Q: What does r2SCAN+rVV10 give for the band of the antisymmetric C-H stretch of CH3 bonded to N (the 2nd highest in wavenumber of 3 such; 3 modes per cell) at the reacting site after the step Hf-O-H* + SiH(NMe2)3 → Hf-O-SiH(NMe2)2* + HNMe2 (earlier: HfCl4 binds at O-H and loses Cl as HCl, then H2O replaces the grafted group's Cl with OH, releasing HCl (three times)) on (101)-oriented alpha-cristobalite SiO$_{2}$ with 4.9 Q3 Si-OH surface sites per nm² (1.6 nm² supercell) (remark: not checked against measurements; the product may have lower forms)?
A: The absolute IR intensity A per cell (E-field perpendicular to the surface) is 18 km/mol.

Task: estimate the hybrid DFT (HSE06) result for a cobalt dopant on a boron site in BN (space group F$\bar{4}$3m) (total spin moment of 2 μB in the 0 charge state and 3 μB in the -1 charge state).
Answer: generalized coordinate change ΔQ, charge states 0/-1 0.68 amu^½ Å and largest atomic displacement between the 0 and -1 charge states 0.10 Å

Task: estimate the DFT (r2SCAN) result for a Zn atom (bonded to 4 O; 3.66 Å from the defect) at an O vacancy (charge +2; the missing O was bonded to 2 Ga and 2 Zn; nearest metals Ga at 1.8 Å, Ga at 2.0 Å, Zn at 2.1 Å, Zn at 2.6 Å and Zn at 3.4 Å) in amorphous ternary oxide containing gallium and zinc in a mole ratio of 1 to 1 (remark: not checked against measurements; a learned potential made the glass; without the cell's charged background, about 0.2 eV higher per unit of positive charge; with the core hole its sign may differ).
Answer: initial-state ΔBE(Zn 1s) vs. the Zn mean in the defect-free film 0.27 eV and ΔE$_{B}$(Zn 1s, initial state) with respect to the same site in the defect-free cell 0.15 eV

Q: What does HSE06-D3(BJ)//r2SCAN+rVV10 give for the reaction O-H* + O-Ta(NMe2)4* → (O)2Ta(NMe2)3* + HNMe2 (later ligand exchange; following O-H* + Ta(NMe2)5 → O-Ta(NMe2)4* + HNMe2; the grafted Ta is bonded to one O and one OH of the surface) on OH-terminated amorphous Ta$_{2}$O$_{5}$ (4.7 OH/nm²) (surface cell area 1.27 nm²) (remark: r2SCAN+rVV10 missed its lab check on barriers; one patch of a glass that a learned potential made)?
A: The forward barrier from the beginning of the reaction path is 0.01 eV, the E$_{b}$,rev referenced to the adsorbed products is 0.91 eV and the overall kinetic barrier for reaction and desorption (largest cumulative climb between any state and a later one) is 1.01 eV.

Q: What does r2SCAN+rVV10//rev-vdW-DF2 give for the reaction N2O* → NO* + N* on Rh(111) precovered with 9.9 O per nm² (1.01 nm² cell) (remark: not checked against measurements; the layer rearranges into a higher form than its reference, and a lower one may exist; the search may have missed a lower arrangement of the layer; the slab's lower magnetic state isn't used)?
A: The reaction energy with each species adsorbed separately is 0.05 eV.

Q: What does DFT (PBEsol) give for W diffusion along the coincidence interface of Ru(0001) with Ti(0001) (matched at 16:13 surface cells, rotated by 13.9°, Ti strained by 2.2% and 2.2%) (remark: the same calculation in r2SCAN missed its lab check; an idealized interface; metastable, as the host can rebuild around the defect)?
A: The activation energy for migration of the W–vacancy pair on Ru sites along [2$\bar{1}$$\bar{1}$0] is 1.89 eV, the activation energy for migration of the W–vacancy pair on Ru sites along [01$\bar{1}$0] is 1.89 eV, the tungsten interstitial or interstitialcy migration barrier in the [2$\bar{1}$$\bar{1}$0] direction is 2.93 eV and the tungsten interstitial or interstitialcy migration barrier in the [01$\bar{1}$0] direction is 2.93 eV.

Task: estimate the LAK on r2SCAN geometries result for an O atom (bonded to 4 In; 3.51 Å from the defect) at interstitial H (charge +1; as a hydroxyl; nearest metals Zn at 2.4 Å, In at 2.6 Å, Zn at 2.8 Å, In at 2.9 Å and In at 2.9 Å) in amorphous In-Zn oxide (In:Zn = 2:1) (remark: such values missed their lab check; a learned potential made the glass).
Answer: nuclear quadrupole coupling constant C_Q of ¹⁷O -1.86 MHz

Q: What does DFT (r2SCAN) give for an O atom (bonded to 1 In and 3 Zn; 3.50 Å from the defect) at an O vacancy (charge 0; the missing O was bonded to 4 Zn; nearest metals Zn at 1.6 Å, Zn at 1.7 Å, Zn at 1.8 Å, Zn at 2.4 Å and Zn at 3.4 Å) in amorphous ternary oxide containing indium and zinc in a mole ratio of 1 to 2 (remark: not checked against measurements; a learned potential made the glass; with the core hole its sign may differ)?
A: The initial-state ΔBE(O 1s) vs. the O mean in the defect-free film is -0.17 eV and the ΔE$_{B}$(O 1s, initial state) with respect to the same site in the defect-free cell is -0.05 eV.

Q: What does r2SCAN on HSE06 geometries give for the complex formed by a germanium dopant on a silicon site and a boron dopant on a carbon site in 4H-SiC (4H, +1 charge state, spin-1, hk configuration (Si on h, C on k), approximate C1 symmetry) (remark: the ground state is unsure)?
A: The spin population summed over all B atoms is 0.47 electrons, the spin population summed over all C atoms is 1.25 electrons, the spin population summed over all Ge atoms is 0.07 electrons and the spin population summed over all Si atoms is 0.21 electrons.

Task: estimate the CCSD(T)//ωB97X-D3(BJ) result for the gas-phase ion-pair formation e⁻ + TaF4(NH2) → TaF3(NH2)⁺ + F⁻ + e⁻ (remark: not checked against measurements).
Answer: thermochemical threshold E$_{th}$(0 K) 9.72 eV

Task: estimate the PBE0-D3(BJ) on r2SCAN+rVV10 geometries result for the reaction Si-C + CH3OH → Si-OCH3 + H-C of one molecule with one Si-C bond in SiCO glass without hydrogen (carbon content 9 at.%, represented by Si$_{42}$C$_{10}$O$_{64}$) (one representative site: d(Si–C) = 1.95 Å, attacked Si neighbors 2 O + 2 C, leaving C neighbors 4 Si, ∠Si–C–Si = 96°, 103°, 127° from this bond) (remark: not checked against measurements; the glass is a bond-switching model).
Answer: energy of the molecular precursor state relative to the gas-phase molecule plus the empty glass -0.60 eV

Task: estimate the PBEsol (partly with r2SCAN force constants) + T-matrix and Boltzmann transport result for an iron dopant on a gallium site in monoclinic Ga$_{2}$O$_{3}$ (octahedral Ga site, charge state +1, 2 unpaired electrons, no free-carrier scattering, 1×10²⁰ cm⁻³) (remark: the same calculation in r2SCAN missed its lab check on dopants that give free carriers; leaves out scattering by the defect's spin or reorientation; the change in the bonds probably reaches beyond the atoms calculated; sensitive to a small gap between the defect's levels).
Answer: average inverse relaxation time for phonon-defect scattering at 1.5 THz (mass term only) 0.019 ns⁻¹, average inverse relaxation time for phonon-defect scattering at 2 THz (mass term only) 0.075 ns⁻¹, average inverse relaxation time for phonon-defect scattering at 3 THz (mass term only) 0.33 ns⁻¹, average inverse relaxation time for phonon-defect scattering at 4 THz (mass term only) 2.7 ns⁻¹ and average inverse relaxation time for phonon-defect scattering at 6 THz (mass term only) 3.5 ns⁻¹

Q: What does r2SCAN on HSE06 geometries give for the complex formed by a boron dopant on a silicon site and an aluminum dopant on a silicon site in hafnon (HfSiO$_{4}$) (charge -1, spin 1/2, about Cs symmetry, nucleus: B with 4 O at 1.45 to 1.62 Å, part of the defect, 1.62 Å from the atom with the most spin) (remark: in a test radical the isotropic part was over 25% off the all-electron value)?
A: The isotropic hyperfine parameter a for ¹¹B is -15.8 MHz and the dipolar hyperfine coupling T of ¹¹B (A∥ = a$_{iso}$ + 2T) is 2.19 MHz.

Q: What does PBEsol on HSE06 geometries give for the complex formed by a vacancy on the gallium sublattice and a sulfur dopant on a nitrogen site in wurtzite GaN (charge -1, spin 1/2, about C1 symmetry, nucleus: Ga with 4 N at 1.94 to 1.95 Å, 4.73 Å from the atom with the most spin)?
A: The e²qQ/h for ⁶⁹Ga is -1.33 MHz and the net spin within the atom's Voronoi cell is 0.003 electrons.

Task: estimate the HISS result for defect complex of an oxygen vacancy and an added fluorine atom near the a-HfO$_{2}$/a-Al$_{2}$O$_{3}$ heterointerface (in the amorphous Al$_{2}$O$_{3}$, 0.1 Å away from interface 1) (remark: one site in one model; includes a wider rearrangement of the stack; not checked against measurements).
Answer: detachment energy of fluorine as a free atom when the Fermi level lies at the conduction band edge of amorphous HfO$_{2}$ 4.70 eV

Q: What does LDA on r2SCAN+rVV10 geometries give for an orthorhombic (Pca2_1) ZrO$_{2}$(001) ferroelectric capacitor with Mo(110) electrodes at zero bias (8 cation planes thick, bcc Mo strained to fit the film, abrupt single-domain model, polarization counted from cubic fluorite, with 1/2 F added for each outermost cation at its top interface, polarized away from the top interface) (remark: not checked against measurements)?
A: The change in electron barrier height at the top interface relative to the stoichiometric interface is 0.04 eV.

Q: What does PBEsol on HSE06 geometries give for the complex formed by a silicon dopant on a zirconium site and a germanium dopant on a zirconium site in m-ZrO$_{2}$ (charge +1, spin 1/2, about C1 symmetry, nucleus: Si with 4 O at 1.64 to 1.68 Å, part of the defect, 2.84 Å from the atom with the most spin) (remark: the isotropic part lacks core polarization)?
A: The ²⁹Si isotropic hyperfine coupling constant is 16.5 MHz and the b(²⁹Si) (A∥ = a + 2b) is 0.75 MHz.

Q: What does ωB97X-D3(BJ) give for the gas-phase abstraction Ti(CH3)2Cp2 + H → Ti(CH2)(CH3)Cp2 + H2?
A: The q_Ti (Hirshfeld, product 1) is 0.31 e, the new H-H bond length (product 2) is 0.76 Å and the H–H Mayer bond order (newly formed bond, second product) is 1.00.

Q: What does PBEsol ΔSCF on r2SCAN+rVV10 geometries give for a C atom (in a molecule with no bond to the surface; bonded to 3 H and N; one of 4 alike) of intact adsorbed W(NtBu)2(NMe2)2 on β-Si$_{3}$N$_{4}$(0001) termination carrying 6.0 NH$_{2}$ + 6.0 NH per nm² (at a coverage of 0.67/nm²) (remark: not checked against measurements)?
A: The C 1s binding energy shift with respect to C bonded to 3 H and N in gas-phase BTBMW is -0.95 eV.

Task: estimate the ωB97X-D3(BJ) result for the reactant complex of the gas-phase ligand exchange MoH2(EtCp)2 + Al(CH3)3 → MoH(EtCp)2(CH3) + AlH(CH3)2 (singlet).
Answer: Al–H separation for the bond created by the reaction 1.84 Å and Mayer bond order of the new Al–H bond made by the reaction 0.23

Q: What does r2SCAN+rVV10 give for NaCl-type AlN with zinc substituting for 4.17% of the cations and oxygen for 4.17% of the anions (zero external stress, random alloy modelled by one Al$_{46}$Zn$_{2}$N$_{46}$O$_{2}$ SQS)?
A: The ECN of Al is 6.0, the mean bond distance of Al to its bonded neighbours is 2.018 Å, the ECN of Zn is 5.9, the mean bond distance of Zn to its bonded neighbours is 2.104 Å, the ECN of N is 6.0 and the mean bond distance of N to its bonded neighbours is 2.019 Å.

Task: estimate the HSE06 on r2SCAN+rVV10 geometries result for wurtzite-structure AlN containing 16.7 at.% beryllium and 16.7 at.% tin relative to total cations (unstressed, one Al$_{32}$Be$_{8}$Sn$_{8}$N$_{48}$ SQS, +P to −P along the lowest unconstrained path located, 48 f.u. switched) (remark: not checked against measurements).
Answer: energy barrier for polarization reversal 71.6 meV per formula unit

Task: estimate the r2SCAN with HSE06 band edges result for a barium dopant on a zirconium site in ordered Hf$_{0.5}$Zr$_{0.5}$O$_{2}$ (space group P2$_{1}$) (atomically ordered alloy) (remark: a further charge may be stable).
Answer: highest thermodynamically stable charge state 0.00 e and lowest stable charge state -2 e

Task: estimate the optB88-vdW//rev-vdW-DF2 result for the reaction MoO2I2(g) → Mo(s) + I2(g) + O2(g) (remark: this method missed its lab check, putting depositions too far uphill).
Answer: reaction energy (electronic) 5.64 eV, reaction Gibbs energy at 200 °C with all gaseous species at partial pressures of 1 bar 5.05 eV, reaction Gibbs energy at 300 °C with all gaseous species at partial pressures of 1 bar 4.93 eV and reaction Gibbs energy at 400 °C with all gaseous species at partial pressures of 1 bar 4.81 eV